MgF2 (space group R-3m) by PBE+D3(BJ) → density 3.024 g/cm³, mean distance to the nearest neighbour 2.021 Å, lattice constant a 3.118 Å, lattice constant c 12.19 Å, mean distance from the F site to its 3 nearest neighbours 2.021 Å; vs lab value: MgF2 (sellaite, rutile type, P42/mnm): density = 3.177 g/cm³ (291 K, X-ray diffraction)
AuNiSe2 (space group Amm2) by DFT-PBE → volume 22.6 Å³ per atom
TiNbN2 (space group P-6m2) by PET-OMAD-S (machine-learned potential) → volume 9.9 Å³ per atom
Rb2KMnF6 (space group I4/mmm) by PBE+U → largest spin moment on one atom 3.810 μB
2H-SiGe, under uniaxial strain of +1% in the [1-100] direction by DFT (LDA) → energy relative to the unstrained cell 1.048 meV/atom, uniaxial stress, positive in tension 1.629 GPa
ZnS (space group P3m1) by HSE06@PBE → computed band gap 3.17 eV; vs lab value: ZnS (cubic, F-43m): band gap = 3.8 eV (single crystal)
GeScSb3S7 (space group P3m1) by rVV10 → electron effective mass 0.26 electron masses
NbNiSi (space group F-43m), -2.25% isotropic strain within the (111) plane by DFT-PBEsol → volume 14.5 Å³ per atom